Computed values

hexagonal La2O3 (P-3m1), interstitial H / DD-RSH-CAM (remark: this charge state isn't settled) / nearest-neighbor H-O distance (charge state +1) 0.96 Å / nearest-neighbor H-O distance (charge state -1) 2.55 Å